DFT results

An O atom (bonded to 4 Zn; 2.61 Å from the defect) at an O vacancy (charge +2; the missing O was bonded to 1 In, 1 Ga and 2 Zn; nearest metals Zn at 2.0 Å, Ga at 2.1 Å, In at 2.3 Å, Zn at 2.8 Å and Zn at 3.0 Å) in amorphous In-Ga-Zn-O (In:Ga:Zn = 5:1:6) was studied in LAK on r2SCAN geometries (remark: such values missed their lab check; a learned potential made the glass), where its ¹⁷O quadrupolar coupling constant C_Q equals -1.99 MHz.
Within harmonic transition-state theory on rev-vdW-DF2, CCHCHCHC* → CHCHCHC* + C* on N/Rh(111) (N precoverage = 4.0 nm⁻²) (1.01 nm² cell) (remark: this method missed its lab check on clean surfaces' barriers; the layer rearranges into a higher form than its reference, and a lower one may exist) is found to have a log10 k_b (s⁻¹ per site, unit coverages) at 300 °C of 6.0.
Within r2SCAN+rVV10, aniline adsorbed on chlorinated monoclinic HfO2(-111), with 2.3 terminal Cl and 6.9 bridging Cl per nm² (coverage 0.76 per nm², intact) is found to have a minimum non-bonding separation of adsorbate N from surface Hf of 3.34 Å and a largest change in carbon-nitrogen bond length on adsorption of 0.012 Å.
Within HSE06 ΔSCF on r2SCAN+rVV10 geometries, a Cl atom (bonded to Al; accepting an H bond from N) of intact adsorbed AlMe2Cl on AlN(0001), with NH2 on three in four of the top Al atoms and NH3 on the rest (coverage 1.00 per nm²) (remark: not checked against measurements; the slab has an unscreened polarization field) is found to have a core-level Cl 2p3/2 binding-energy shift (relative to Cl bonded to Al in gaseous AlMe2Cl) of -2.92 eV.
An inhibitor layer of HCOOH (bound by HCOOH → CHO2* + ½ H2) on bare W(110) (1.48 nm² cell) was studied in optB88-vdW//r2SCAN+rVV10 (remark: r2SCAN+rVV10 missed its lab check on layers' densities and losses; its electronic state is in doubt; the full layer is bonded otherwise than a lone molecule), where its reaction energy per added molecule from 6.7 to 7.4 per nm² equals -1.03 eV and its reaction energy per added molecule from 7.4 to 8.1 per nm² equals -0.19 eV.
Within transition-state theory on rev-vdW-DF2//r2SCAN+rVV10, the reaction O-H* + Ru(tmm)(CO)3 → O-Ru(CO)3(tmm·H)* (Ru(tmm)(CO)3 = tricarbonyl(trimethylenemethane)ruthenium) at a full inhibitor layer of bis(dimethylamino)dimethylsilane (bound by SiMe2(NMe2)2 + H* → SiC4H12N* + C2H7N; 2.0 per nm²), less one molecule per cell, on β-Si3N4(0001) with 6.0 OH/nm² and 6.0 NH/nm² (1.50 nm² cell, gas at 10 Pa) (remark: not checked against measurements; the product can fall back, so it assumes a further step that takes 1 s; the slab has a lower form; with estimated vibrations) is found to have a log10(net TOF / s⁻¹) at 150 °C, without competing reactions of -11.8, a log10(net TOF / s⁻¹) at 250 °C, without competing reactions of -12.2 and a log10(net TOF / s⁻¹) at 350 °C, without competing reactions of -12.5.
Within ωB97M-V//PBE0-D3(BJ), the gas-phase reaction MoOCl4 → MoCl4 + O (remark: not checked against measurements; unsure, as CCSD(T) disagrees) is found to have a BDE at 298 K of 424.9 kJ/mol, a Gibbs free energy change of the reaction at 298 K and 1 bar of 379 kJ/mol, a Gibbs free energy change of the reaction at 500 K and 1 bar of 349 kJ/mol and a Gibbs free energy change of the reaction at 700 K and 1 bar of 320 kJ/mol.
Within LAK, La3Ni4Si4 in Immm (r2SCAN structure, axes a < b < c) is found to have an average Fermi velocity of 3.55 ×10⁵ m/s.
Within PBEsol, tetragonal Hf0.5Zr0.5O2:Ge (P42/nmc, Ge at 6.25% of cations) (clamped to the polar phase's (111) plane at +2% biaxial strain, in its own lowest orientation, one quasi-random Hf15Zr15Ge2O64 cell) (remark: not checked against measurements; the tetragonal cell is distorted, and is tetragonal only on average) is found to have a smallest of the three pseudocubic lattice parameters of 5.053 Å, a pseudocubic lattice parameter b_pc, with a_pc ≤ b_pc ≤ c_pc of 5.113 Å and a length of the longest pseudocubic cell edge of 5.219 Å.
Within scalar-relativistic ωB97M-V, a pair of neutral Si and Cd atoms in vacuum (lowest electronic state found, head-on collision, by centre-of-mass energy) (remark: not checked against measurements) is found to have a minimum interatomic separation R_min in a collision at 1000 eV of 0.539 Å and a minimum interatomic separation R_min in a collision at 3000 eV of 0.3666 Å.
Within r2SCAN+rVV10, the removal of one surface atom as Ni(g) on initially clean NiAl(110) after adsorption of 4.3 N atoms per nm² (0.92 nm² cell) (remark: not checked against measurements; a rebuilt layer, which a real surface needn't reach; an upper bound) is found to have an E_rem, lowest value among the sites found, any ligands sourced from the surface of 5.39 eV.
Within transition-state theory on rev-vdW-DF2//r2SCAN+rVV10, bis(acetylacetonato)dicarbonylruthenium adsorbed on a full inhibitor layer of bis(dimethylamino)dimethylsilane (bound by SiMe2(NMe2)2 + H* → SiC4H12N* + C2H7N; 2.1 per nm²), less one molecule per cell, on amorphous SiO2 with 4.1 OH/nm² (1.45 nm² cell) (remark: not checked against measurements; one patch of a glass that a learned potential made; the reference layer relaxed to a lower form; the slab has a lower form; with estimated vibrations) is found to have an activation energy of non-dissociative desorption at 250 °C (Arrhenius) of 0.84 eV, a log10 k_des (k_des in s⁻¹) for desorption of the intact molecule at 150 °C of 8.7, a log10 k_des (k_des in s⁻¹) for desorption of the intact molecule at 250 °C of 10.6 and a log10 k_des (k_des in s⁻¹) for desorption of the intact molecule at 350 °C of 11.9.
Within RPBE on r2SCAN geometries, an additional copper atom in the amorphous TiB2 matrix (relaxed from the largest voids, mean over sites) (remark: the same calculation in r2SCAN missed its lab check; a learned potential made the glass; the glass settled further at some sites; other atoms move most in some hops; single hops understate the barrier to diffusion) is found to have a minimum single-hop barrier of 1.69 eV and a transition-state solution energy for the easiest hop, relative to bulk copper of 1.74 eV.
(Zn, V) co-doped layered hexagonal AlN with 25% Zn and 12.5% V on the cation sites, layers held flat (stress-free, one quasi-random Al30Zn12V6N48 cell) was studied in PBEsol (remark: not checked against measurements), where its a-axis lattice parameter equals 3.316 Å and its c-axis length equals 4.312 Å.
Within r2SCAN-D4//ωB97X-D3(BJ), the gas-phase DEA reaction TeOF2 + e⁻ → TeF2 + O⁻ (remark: not checked against measurements) is found to have a thermochemical threshold E_th(0 K) of 3.10 eV.
a Co adatom on Cu(100) was studied in transition-state theory on r2SCAN+rVV10 (remark: this method missed its lab check on barriers; the prefactor is assumed, and may be tenfold off), where its exchange rate per path with a surface atom at 25 °C equals 0.00061 s⁻¹, its exchange rate per path with a surface atom at 100 °C equals 0.91 s⁻¹, its exchange rate per path with a surface atom at 250 °C equals 3800 s⁻¹ and its exchange rate per path with a surface atom at 400 °C equals 380000 s⁻¹.